Computed values

With MACE-MPA-0 (machine-learned potential), we obtain for Ag3Zn6Ga2BO12 (space group I222) a formation energy of -1.46 eV per atom. Calculations on Hf2Ta3VC6 (space group C2/m) with DFT (LDA) (remark: doubtful: it includes the strain energy of another functional's geometry) yield a formation energy of -0.78 eV per atom. With DFT-HSE06, we obtain for Sn4PbSe5S (space group C2/m) (remark: doubtful: it includes the strain energy of another functional's geometry) a formation energy of -0.37 eV per atom. Calculations on ZrTi2GeO8 (space group Cmm2) with WC (remark: doubtful: it includes the strain energy of another functional's geometry) yield a formation energy of -2.80 eV per atom. Calculations on Ag2In3Bi intermetallic (space group Fmm2) with DFT-HSE06 (remark: doubtful: it includes the strain energy of another functional's geometry) yield a formation energy of -0.01 eV per atom. With DFT-HSE06, we obtain for Ba2SrSnTe4 (space group Amm2) a formation energy of -1.54 eV per atom. Calculations on K2IrCl2Br4 (space group C2/m) with DFT-HSE06 (remark: doubtful: it includes the strain energy of another functional's geometry) yield a formation energy of -1.17 eV per atom. With DFT-HSE06, we obtain for Fe5Sn (space group P-3m1) (remark: doubtful: it includes the strain energy of another functional's geometry) a formation energy of 0.00 eV per atom. Calculations on tungsten indium oxide (WInO4) (space group Cmmm) with r²SCAN+rVV10 yield a formation energy of -2.04 eV per atom. With DFT (LDA), we obtain for barium tantalum oxide (Ba4Ta2O9) (space group P6_3/m) (remark: doubtful: it includes the strain energy of another functional's geometry) a formation energy of -3.33 eV per atom. With MS1, we obtain for Rb2KCu3AsP (space group R3m) a formation energy of -0.28 eV per atom. Calculations on EuHg (space group Pm-3m) with DFT-PBEsol yield a formation energy of -0.64 eV per atom. Calculations on ordered K0.6Na0.4I (space group Immm) with SevenNet-l3i5 (machine-learned potential) yield a formation energy of -1.50 eV per atom. Calculations on Nb5Mo4Al intermetallic (space group P4/mmm) with MACE-MPA-0 (machine-learned potential) yield a formation energy of -0.13 eV per atom. With OFR2, we obtain for titanium iridium oxide (TiIrO4) (space group Pmn2_1) (remark: doubtful: it includes the strain energy of another functional's geometry) a formation energy of -2.01 eV per atom. With SevenNet-l3i5 (machine-learned potential), we obtain for BaSrTaNbO6 (space group F-43m) a formation energy of -2.82 eV per atom. Calculations on scandium rhodium selenide (Sc7Rh2Se2) (space group Imm2) with vdW-DF3-opt2 (remark: doubtful: it includes the strain energy of another functional's geometry) yield a formation energy of -1.03 eV per atom. Calculations on MoSi2 (molybdenum disilicide) (space group Pnma) with r²SCAN+SOC yield a formation energy of -0.46 eV per atom. Experiment gives MoSi2 (I4/mmm) a formation enthalpy of -31.48 kcal/mol, or -0.455 eV/atom (298 K). With r²SCAN+D3(BJ), we obtain for AcFBrI (space group R3m) a formation energy of -3.13 eV per atom. With DFT-r2SCAN, we obtain for Sr2Au4ZnAl3 (space group P-4m2) a formation energy of -0.66 eV per atom. Calculations on titanium tantalum indium carbide (Ti3TaIn2C2) (space group P3m1) with DFT-PBEsol yield a formation energy of -0.71 eV per atom. With GAM, we obtain for Ca5Pd4Ag intermetallic (space group P4/mmm) (remark: doubtful: it includes the strain energy of another functional's geometry) a formation energy of -0.43 eV per atom. With DFT-HSE06, we obtain for SrMgAgSn2 intermetallic (space group I-4m2) (remark: doubtful: it includes the strain energy of another functional's geometry) a formation energy of -0.45 eV per atom. With DFT-HSE06, we obtain for SrMg5Te5Se (space group Cm) a formation energy of -1.15 eV per atom.